Computed values

With r²SCAN+U, we obtain for Ba2Cu2RuO6 (space group Cm) a mean Bader basin volume (Ba) of 22.6 Å³, a mean Bader basin volume (Cu) of 11.9 Å³, a mean Bader basin volume (Ru) of 10.0 Å³ and a mean Bader basin volume (O) of 12.8 Å³.
Calculations on K₂Ga₂Sb₂O₇ (space group P3̄m1) with DFT-HSE06 yield a calculated least direct gap of 4.70 eV, a calculated band gap with spin-orbit coupling of 4.42 eV and a calculated least direct gap with spin-orbit coupling of 4.69 eV.
With r²SCAN+U+rVV10, we obtain for AgMnBr₅ (space group P1) an electron mass (at 14° from the normal to the bc plane) of 9.9 m_e and an electron mass (at 2° from b) of 15 m_e.
With r²SCAN+U, we obtain for Na₄MgNi₄O₁₀ (space group P1) a volume of 10 Å³ per atom.